RuFe₂Mn₃As₃ in Amm2
functional: GGA-PBE
remark: doubtful: the cell and its end members may not have kept one structure
excess enthalpy over a mechanical mixture of P6̄2m MnFeAs and P6̄2m MnRuAs: 3.765 meV per atom